Computed values

Compound & Symmetry & System & Functional & Result \\
\hline
Ti3C & Immm & dilute Ca solute & DFT (r2SCAN) & dissolution energy of calcium 2.48 eV; calcium solution energy E$_{sol}$ at saturation 2.48 eV; change in crystal volume on incorporating a single calcium impurity 8.8 Å³ \\
RaIr$_2$O$_6$ & #162 & - & DFT (r2SCAN) & maximum local moment m$_{max}$ 0.39 μ_B; J$_s$ 0.00 T; energy by which FM order is favored over the best competing order -11 meV per magnetic atom \\